Q: What does r2SCAN give for Au3AgBi2In2 (Pmmm, #47) (remark: doubtful: it includes the strain energy of another functional's geometry)?
A: The mixing energy relative to Au3Ag3In2 and Au3Bi3In2 in the Pmmm structure is 52.32 meV/atom.